Fr2MnCl4 (I4/mmm), neutral Mn vacancy, 28-atom cell, from the pure elements by r2SCAN -> ΔE_f 4.04 eV
Pt6AuCu5 (Immm, #71), neutral Va_Cu center (site 2 of 3), 36-atom cell, from the pure elements by MACE-MPA-0 (machine-learned potential) -> ΔE_f 1.44 eV
RuTlTeO6 (P312, #149), neutral He_i center, 27-atom cell, from the pure elements by BEEF-vdW (remark: doubtful: it includes the strain energy of another functional's geometry) -> ΔE_f 0.96 eV
ordered InP0.75As0.25 (P-4m2, #115), neutral Va_As center, 32-atom cell, from the pure elements by BEEF-vdW (remark: doubtful: it includes the strain energy of another functional's geometry) -> ΔE_f 2.00 eV
ordered Sn0.25Ge0.625Si0.125 (Pm, #6), neutral Va_Ge center (site 5 of 5), 32-atom cell, from the pure elements by r2SCAN -> ΔE_f 2.39 eV
Ba3SrMg8 (R3m), neutral Sr vacancy, 48-atom cell, from the pure elements by r2SCAN (remark: doubtful: it includes the strain energy of another functional's geometry) -> ΔE_f 1.62 eV
LaHI2, neutral Va_H center in a sheet, 64-atom cell, from the pure elements by PET-OMat-S (machine-learned potential) -> ΔE_f 0.64 eV
In6AlP5Sb2 (R3m, #160), neutral Va_In center (site 1 of 6), 42-atom cell, from the pure elements by MACE-MPA-0 (machine-learned potential) -> ΔE_f 1.04 eV
Nb8Pd (I4/mmm, #139), neutral Va_Nb center (14-fold site), 27-atom cell, Pd-rich by r2SCAN-L (remark: doubtful: it includes the strain energy of another functional's geometry) -> ΔE_f 2.88 eV
MgLaSn (P31m, #157), neutral Sn_i center, 27-atom cell, from the pure elements by optB88-vdW (remark: doubtful: it includes the strain energy of another functional's geometry) -> ΔE_f 1.39 eV
Y8As4PSe3 (R-3m, #166), neutral Va_As center (site 2 of 2), 32-atom cell, from the pure elements by HSE06 (remark: doubtful: it includes the strain energy of another functional's geometry) -> ΔE_f 4.27 eV
TiRhCuAl (F-43m, #216), neutral Al_Ti center, 32-atom cell, from the pure elements by HSE06 (remark: doubtful: it includes the strain energy of another functional's geometry) -> ΔE_f 0.01 eV